Formula	Space group	System	Functional	Remark	Result
H-covered Ge(110)	-	reaction Si2H6(g) + H* → Si2H5* + H2(g) (exchange with a surface group; the molecule's Si atom gives one of its own H atoms to the leaving group, and takes the surface's) at a surface Ge atom, 1.36 nm² cell	r²SCAN+rVV10	-	lower bound on ν‡ (imaginary mode, absolute value) 779 1/cm
all-amorphous ZrO2-on-Al2O3 stack	-	Zr atom (bonded to 6 O at 1.94 to 2.64 Å; 2.1 Å from the defect's centre; 4.6 Å into the amorphous ZrO2 from the interface) at an O vacancy (charge +1; spin moment 1 μB; 5.7 Å into the amorphous ZrO2 from the interface) in a stack	PBEsol ΔSCF on HSE06 geometries	atoms' shifts narrowly missed their lab check; one small model of the interface; includes a move of the unpaired electrons, which photoemission may not show	final-state term of ΔEB(Zr 3d) relative to the same atom in the defect-free model -0.34 eV
silicon carbide (SiC)	P63mc, hexagonal	6H polytype	DFT (r2SCAN)	-	Si Bader charge in its SiC_4 coordination unit 2.76 e; C Bader charge in its CSi_4 coordination unit -2.76 e
gaseous Ir(C4H6)	-	name: (butadiene)iridium	binary-encounter-Bethe (BEB) theory on G0W0 levels//ωB97X-D3(BJ)	not checked against measurements	electron-impact TICS at 50 eV 18.9 Å²; electron-impact TICS at 70 eV 19.4 Å²; electron-impact TICS at 100 eV 18.5 Å²; electron-impact TICS at 200 eV 14.4 Å²; electron-impact TICS at 500 eV 8.39 Å²; electron-impact TICS at 1000 eV 5.07 Å²
elementary step Al(N(CH3)2)3(ads) → Al(N(CH3)2)2(ads) + N(CH3)2(ads) on Br-precovered Al3Sc(111) (mixed Al–Sc termination, 7.9 Br nm⁻²)	-	2.03 nm² cell	RPBE//rev-vdW-DF2	the surface itself rearranges; the layer rearranges into a higher form than its reference, and a lower one may exist; only an estimate, as no saddle converged; the reactant is unbound in this method, so this means little	Ea from the adsorbed reactant 2.81 eV
dimolybdenum carbide (Mo2C)	Pbcn, orthorhombic	Fe in solid solution, rich limits set by the pure elements or spontaneous vacancies, ignoring other compounds	optB86b-vdW on r²SCAN geometries	not checked against measurements	Mo-rich equilibrium activation enthalpy of interstitial diffusion, with its most stable site as the zero of energy 3.44 eV; C-rich equilibrium activation enthalpy of interstitial diffusion, with its most stable site as the zero of energy 3.72 eV
intermediate II of the aqueous-phase, H3PO4-assisted hydrolysis of Si–N in SiF3–NHBH2 (SiBN cluster)	-	3 further explicit waters, etchant at 1 mol/L, associative path; at this point: adduct	ωB97M-V/SMD//B3LYP-D4	-	Wiberg bond order between the central Si and the leaving N 0.69; q_IAO(central Si) 1.97 e; IAO charge on the leaving N -0.96 e; Wiberg bond index of the newly formed Si–O bond 0.65
O vacancy with one H inside, in amorphous InTiO (cation ratio In:Ti = 5:1)	-	mean over sites	DD-PBE0	a learned potential made the glass; not checked against measurements	reaction energy per H for filling the vacancy from H2 gas (negative = favorable), charge state 0 when empty and +1 when filled, Fermi level at the CBM -0.14 eV; reaction energy per H for filling the vacancy from H2 gas (negative = favorable), charge state +2 when empty and +1 when filled, Fermi level at the CBM -0.62 eV
amorphous In-Ga oxide (In:Ga = 2:1)	-	In atom (bonded to 6 O; 3.16 Å from the defect) at interstitial H (charge -1; as H on metal; nearest metals In at 1.8 Å, In at 2.3 Å, Ga at 2.5 Å, In at 3.2 Å and Ga at 3.5 Å)	DFT (r2SCAN)	such values missed their lab check, which had only other elements; a learned potential made the glass; usually not the lowest form at this charge	nuclear quadrupole interaction constant C_Q(¹¹⁵In) 217 MHz; EFG asymmetry parameter η 0.81
Pt(111)/Pca2_1-Hf0.5Zr0.5O2(111)/Pt(111) junction in short circuit	-	6 cation planes thick, ordered alloy, fcc Pt strained to fit the film, abrupt single-domain model, polarization counted from cubic fluorite, with 1/2 O added and 1/2 H added for each outermost cation at its top interface	LDA on r²SCAN+rVV10 geometries	not checked against measurements; an electrode reconstructed; such voltages were far off in lab checks, mostly with the wrong sign	built-in voltage Vbi (top minus bottom electron barrier, D = 0) 0.40 V
hydroxyl-covered anatase TiO2(001) with a terminal OH density of 4.7 × 10¹⁴ cm⁻²	-	F atom (bonded to Ti of the surface; one of 2 alike) of reacted XeF2 (split into Xe (with no bond to the surface) and 2 × F (on Ti)), coverage 0.78 per nm²	HSE06 ΔSCF on r²SCAN+rVV10 geometries	its lab check passed, but had no case like this; the real surface's full reconstruction is left out; other products may be lower	binding energy Eb of the fluorine 1s level with respect to the vacuum level of the surface without adsorbates (calibrated to one measured line) 689.42 eV
substrate-free 1L 2H-WSe2 with one Ca adatom	-	-	r²SCAN+rVV10 + spin-orbit coupling	such values missed their lab check	E(+2/+1) - E_VBM -0.13 eV; E_CBM - E(+2/+1) 1.54 eV; absolute (+2/+1) transition level (vacuum level = 0) -5.22 eV; E(+1/0) - E_VBM 0.96 eV; E_CBM - E(+1/0) 0.45 eV; absolute (+1/0) transition level (vacuum level = 0) -4.13 eV
clean In2O3(111) (bixbyite, space group Ia-3)	-	N atom (bonded to 2 C and Si, and to In of the surface) of intact adsorbed SiMe3(NMe2), coverage 0.56 per nm²	r²SCAN on r²SCAN+rVV10 geometries	-	net Bader charge of the nitrogen atom in the ground state -1.44 e; final-state partial charge on N from Bader analysis, including the charge of the core hole -1.30 e; core-hole-induced increase in the adsorbate's Bader electron count (overestimates CT) 0.19
hydroxylated monoclinic HfO2(-111), with 2.3 terminal OH and 2.3 bridging OH per nm²	-	reaction O-SiH(NMe2)2* + H2O → O-SiH(NMe2)(OH)* + HNMe2 (co-reactant's ligand exchange; following O-H* + SiH(NMe2)3 → O-SiH(NMe2)2* + HNMe2; the grafted Si is bonded to one O of the surface), 1.31 nm² cell	rev-vdW-DF2//r²SCAN+rVV10	r2SCAN+rVV10 missed its lab check on barriers; a higher saddle may lie on the way; the barrier may be largely the molecule's release from another site	reaction barrier with respect to the adsorbed initial state 1.07 eV; transition-state energy relative to the separated reactants -0.18 eV
reconstructed F-terminated a-SiO2 surface	-	one impact of a neutral 25 eV Ar atom, incident along the normal, aimed at a point 0.1 Å from the highest Si atom, on a line that passes 0.89 Å from F 0.8 Å above the top and 0.10 Å from Si 0.4 Å below the top, slab at 0 K, at the moment of the greatest force on the projectile	RPBE on r²SCAN geometries	not checked against measurements; one trajectory, not a mean; a learned potential made the glass	potential energy relative to the slab at rest and the projectile at infinity 7.38 eV
β-Ga2O3	C2/m	Hg on Ga's site, charge +1, spin 1, on the Ga site with 6 O at a mean 2.00 Å, about Cs symmetry, nucleus: O with 2 Ga at 1.86 to 1.97 Å and 1 Hg at 2.15 Å, 2.15 Å from the atom with the most spin, mean of 2 alike	hybrid DFT (HSE06)	-	net p-electron spin within the atom's projector augmented-wave sphere 0.288 electrons
amorphous oxide with a metal composition of In:Ga:Zn = 3:2:1	-	O atom (neighbours Ga at 1.83 Å (which has 4 O), Zn at 1.94 Å (4 O), In at 2.35 Å (6 O), In at 2.50 Å (6 O); 2.53 Å from the defect) at an O vacancy (charge +2; the missing O was bonded to 2 In and 1 Ga; nearest metals Ga at 2.3 Å, In at 2.5 Å, In at 2.6 Å, Zn at 2.9 Å and In at 3.1 Å)	LAK on r²SCAN geometries	such values missed their lab check; a learned potential made the glass	¹⁷O quadrupole coupling constant (C_Q) -3.31 MHz; EFG asymmetry parameter η 0.40
Si2H6 adsorbed on the Mo(321) surface precovered with 7.2 × 10^14 Cl atoms/cm²	-	1.11 nm² cell	rev-vdW-DF2	this method missed its lab check on clean surfaces; the layer rearranges into a higher form than its reference, and a lower one may exist; an adsorbed state may be short-lived; it may split as it lands	adsorption energy, with more negative values meaning stronger binding -0.98 eV; shift in adsorption energy vs. the clean surface (positive if weaker) 1.78 eV
interstitial O atom beneath the tetragonal MoSi2(112) surface with Si termination	-	the most weakly bound atom of an adsorbed layer of 9.7 O atoms/nm² (8 per cell), with the others left on the surface, most stable site 2.15 to 4.3 Å deep	rev-vdW-DF2	the layer reconstructs the surface, and other reconstructions may be lower	height of O relative to the top atomic plane of the clean surface -2.97 Å; closest oxygen–silicon contact distance 1.69 Å; closest oxygen–molybdenum contact distance 2.08 Å; minimum separation between this O and the remaining O adatoms 3.88 Å; Bader charge on O -1.41 e
VOCl3 + Al(C2H5)3 → VO(C2H5)Cl2 + Al(C2H5)2Cl TS (ligand exchange, gas phase)	-	singlet path, step 1 of 2	ωB97X-D3(BJ)	-	V-Cl internuclear distance for the bond broken in going from reactants to products 2.12 Å; bond order (Mayer) of the V–Cl bond broken on going from reactants to products 1.19; Al-C internuclear distance for the bond broken in going from reactants to products 2.01 Å; bond order (Mayer) of the Al–C bond broken on going from reactants to products 0.86; separation of the vanadium and carbon atoms between which the reaction forms a bond 3.03 Å; MBO(V–C) for the bond formed during the reaction 0.19
amorphous oxide with a metal composition of In:Ga:Zn = 1:4:1	-	O atom (bonded to 3 Ga at 1.83 to 1.90 Å), defect-free, quenched sample 5	HSE06 on r²SCAN geometries	such values missed their lab check; a learned potential made the glass	¹⁷O quadrupole coupling constant (C_Q) 5.85 MHz
H-doped Σ9 (114)[1-10] symmetric tilt grain boundary of fcc Cu	-	one solute atom per 1.08 nm²	DFT-PBEsol	only its sign in r2SCAN was checked against measurements	Rice-Wang ΔW_sep per solute, most favorable free-surface site on either side of the fracture (< 0 embrittling) -0.56 eV
reaction Si(CH3)2(OSiH3)(CH2CH2CF3) + HF → SiF(CH3)2(CH2CH2CF3) + SiH3(OH) in aqueous solution	-	undissociated molecules at 1 mol/L in pure water, no explicit solvent	LC-ωPBE-D3(BJ)/SMD//B3LYP-D4	checked against only a few measurements; the continuum hydrates HF too weakly	ΔG_rxn at 25 °C -29.3 kJ mol⁻¹
interstitial H in amorphous Sn-Zn oxide (Sn:Zn = 1:1)	-	charge +1, as a hydroxyl whose O is bonded to Sn at 2.02 Å, Sn at 2.10 Å, with the next O 1.55 Å from H	DFT (r2SCAN)	a learned potential made the glass; this method's wavenumbers just missed their lab check	harmonic O-H stretching frequency 2765 1/cm; O–H distance 1.013 Å; Bader charge of H 0.65 e
wurtzite-structure AlN containing 12.5 at.% strontium and 12.5 at.% germanium relative to total cations	-	stress-free, one quasi-random Al36Sr6Ge6N48 cell, uniform polarization reversal through the layered hexagonal structure	DFT (r2SCAN)	the same calculation in r2SCAN+rVV10 missed its lab check; real films switch at far lower fields	intrinsic coercive field from max. dE/dP along the path, forward switching 43.5 MV/cm; intrinsic switching field from the maximum slope of the energy path, backward 39.8 MV/cm
a-GaZnO (Ga:Zn = 1:1)	-	Ga atom (neighbours O at 1.80, 1.87 and 1.94 Å; H at 1.61 Å; nearest metal Ga at 3.19 Å; 1.61 Å from the defect) at an O vacancy holding two H (charge +2; as one H on metal and a hydroxyl; the missing O was bonded to 2 Ga and 1 Zn; nearest metals Ga at 1.8 Å, Zn at 2.2 Å, Ga at 2.9 Å, Zn at 3.1 Å and Ga at 3.2 Å)	LAK on r²SCAN geometries	such values missed their lab check; a learned potential made the glass	NQCC C_Q for Ga-71 15.6 MHz; EFG asymmetry parameter η 0.80
the reaction Cu(Me-amd)* → Cu* + Me-amd* on Al/Cu-terminated θ-CuAl2(101)	-	Me-amd: N,N'-dimethylacetamidinate	optB88-vdW//rev-vdW-DF2	this method puts whole depositions too far uphill	reaction energy at infinite separation of the adsorbed species 0.07 eV
an extra B atom in amorphous Ta4N5	-	in one cell, at the highest saddle of the easiest endless path, with nearby atoms N 1.44, N 1.46, Ta 2.36, Ta 2.39, Ta 2.41, Ta 2.62, Ta 2.77 Å away, without zero-point energy	DFT (r2SCAN)	not checked against measurements; a most stable site has a host atom moved to another place, and a lower one may have been missed; the chain of hops may not join up in DFT; for H in metallic glasses such barriers are mostly above the measured ones; a learned potential made the glass	Ea for diffusion 3.38 eV
a-InZnO (In:Zn = 2:1)	-	In atom (bonded to 6 O at 2.08 to 2.37 Å), defect-free, quenched sample 7	DFT (r2SCAN)	such values missed their lab check, which had only other elements; a learned potential made the glass	nuclear quadrupole interaction constant C_Q(¹¹⁵In) -258 MHz; EFG asymmetry parameter η 0.76
InAl3As4	P-43m, cubic	H_{i}, an ordered alloy, with the pure elements as reservoirs	hybrid DFT (HSE06)	a lower state may be missing; not checked against measurements	defect formation energy E^f for a mid-gap Fermi level 1.31 eV; most stable charge state with the Fermi level at midgap -1 e; formation energy E_f of the defect with charge +1 for a Fermi level at the top of the valence band 0.41 eV; formation energy E_f of the defect with charge -1 for a Fermi level at the top of the valence band 2.39 eV
short-circuited W(110)/wurtzite Al0.67Sc0.33N(0001)/W(110) capacitor	-	8 cation planes thick, ordered alloy with zigzag chains of the rarer cation, bcc W strained to fit the film, abrupt single-domain model, with 1/3 N added for each outermost cation at its top interface, polarized toward the top interface	RPBE on r²SCAN+rVV10 geometries	not checked against measurements	out-of-plane E-field in the film (negative if depolarizing) 3.5 MV/cm
niobium disilicide (NbSi2)	P6222, hexagonal	Li_{Si}	RPBE on r²SCAN geometries	not checked against measurements	solution energy of Li relative to bulk Li and bulk Si 1.11 eV